Simulation summary

formula & space group & case & theory & remark & result \\
\hline
a-Al2O3 with F coverage of 7.2 nm⁻² & - & O atom (bonded to 2 H, and to Al of the surface; donating an H bond to F) of intact adsorbed H2O, areal coverage of 0.90 per square nanometer & PBEsol ΔSCF on r²SCAN+rVV10 geometries & its lab check passed, but had no case like this; one small patch, and a learned potential made the glass; the surface is metastable, as it has a lower form; a bond of the surface opens & O 1s binding energy (referenced to the vacuum level of the adsorbate-free surface, calibrated to one measured line) 541.57 eV; O 1s binding energy shift relative to the substrate peak 3.83 eV \\
one Ti atom on suspended graphene with a C mono-vacancy under 4% tensile biaxial strain & - & - & r²SCAN+rVV10 & this method missed its lab check & binding energy at the global-minimum site with respect to the free atom, positive if bound 8.58 eV; energy change on moving one Ti atom from the bulk to its most stable site -3.71 eV; energy change from an adatom on the pristine sheet to the most stable site -6.63 eV \\
a-InGaZnO4 (cooling rate 3 K/ps) & - & O atom (bonded to 2 Ga and 1 Zn; 2.52 Å from the defect) at an O vacancy (charge 0; the missing O was bonded to 3 Ga; nearest metals Ga at 1.7 Å, Ga at 1.9 Å, Ga at 2.4 Å, Ga at 2.8 Å and Zn at 3.3 Å) & HSE06 on r²SCAN geometries & such values missed their lab check; a learned potential made the glass & ¹⁷O QCC (C_Q) 4.88 MHz \\
H-terminated Si(111) (one H per surface Si atom) & - & ordered monolayer of the alkene C6H12 (Si-H* + R-CH=CH2 → Si-CH2CH2R*, R = butyl) & r²SCAN+rVV10 on rev-vdW-DF2 geometries & this kind of calculation missed its lab check & coverage Γ of lowest E per molecule (tested at 3.13, 3.91 and 5.21) 3.91 molecules/nm² \\
CH3N(CH)CH2CH(CH3)O adsorbate on Ni(111) & - & - & optB88-vdW//rev-vdW-DF2 & the same calculation in rev-vdW-DF2 missed its lab check & E_f (vs. CH4(g), NH3(g), H2O(g), H2(g)) 4.06 eV \\
tetragonal CuAl2 & I4/mcm & Al randomly substituted for Cu, 6.2 defects per 100 lattice sites, i.e. 19% of the Cu sublattice, static lattice, directionally averaged & PBEsol + Kubo-Greenwood & not checked against measurements; the extrapolation to zero broadening is over 20% unsure; may be somewhat high, as the method gives the perfect crystal a resistivity too & residual resistivity ρ0 4.5 micro-ohm cm; residual resistivity per unit defect concentration 0.73 μΩ cm per % of sites \\
pair of neutral V and Se atoms in vacuum & - & energetically most favorable electronic state identified & scalar-relativistic r²SCAN & - & E_HOMO at R = 0.25 Å -2.33 eV; E_HOMO at R = 0.3 Å -2.73 eV; E_HOMO at R = 0.35 Å -2.80 eV; E_HOMO at R = 0.4 Å -3.98 eV; E_HOMO at R = 0.45 Å -4.02 eV; E_HOMO at R = 0.5 Å -3.92 eV \\
conversion of surface-bound cyclo[CCH(O)CH2CH2CCHCH2CH2] to cyclo[CCH(O)CH2CH2CCHCH2CH] by O adatoms, with OH* as co-product, on Ir(111) & - & - & RPBE//rev-vdW-DF2 & - & activation barrier from reactants adsorbed at infinite separation 1.02 eV \\
amorphous TiO2 with 4.1 OH per nm² & - & tetrakis(dimethylamido)titanium adsorbed on a full inhibitor layer of acetic acid (bound by AcOH + OH* → C2H3O2* + H2O; 4.1 per nm²), less one molecule per cell,, 1.46 nm² cell & r²SCAN+rVV10 & not checked against measurements; one patch of a glass that a learned potential made & E_ads of the molecule (negative = bound) -0.82 eV \\
pair of neutral Li and Lu atoms in vacuum & - & pair energy minus the sum of the isolated-atom energies, lowest state found & scalar-relativistic CCSD(T) & not checked against measurements & potential energy of interaction with the atoms 1.5 Å apart 4.900 eV; potential energy of interaction with the atoms 1.6 Å apart 3.517 eV; potential energy of interaction with the atoms 1.8 Å apart 1.813 eV; potential energy of interaction with the atoms 2 Å apart 0.842 eV; potential energy of interaction with the atoms 2.2 Å apart 0.283 eV; potential energy of interaction with the atoms 2.4 Å apart 0.004 eV \\
zirconium substituting for tungsten next to one hydrogen adatom in free-standing monolayer 2H-WSe2 & - & - & HSE & the same atoms are lower as another defect; a lower bound, as the guest's own compounds aren't counted; not checked against measurements & energy to form the neutral defect at the W-rich limit, taking Zr from its hcp phase and H from gaseous H2 -0.56 eV; energy to form the neutral defect at the Se-rich limit, taking Zr from its hcp phase and H from gaseous H2 -2.50 eV \\
gaseous SiF3(O2CH) & - & - & PBE0-D3(BJ) & - & magnitude of the dipole moment 2.10 D; HOMO energy, E_HOMO -9.29 eV; theoretical ΔE_HOMO-LUMO 8.20 eV; ZPE 89.6 kJ mol⁻¹; standard molar entropy at 298 K 356 J/(mol K); wavenumber of the strongest IR-active mode in the harmonic approximation 1197 cm⁻¹ \\